At the B3LYP level, MgBeGe2P4 [I-4] shows a magnetic moment of 0.00 μB per atom.
According to r2SCAN meta-GGA, lithium erbium sulfide (LiErS₂) [R3̄m] (remark: 4f moments left out) has a magnetic moment of 0.00 μB per atom.